DFT results

CrF3·3H2O [R3m, #160] by r2SCAN+U+rVV10 -> magnetic moment 0.23 μB/atom
Sr2Ni2Ir [Immm] by r2SCAN -> magnetic moment 0.04 μB/atom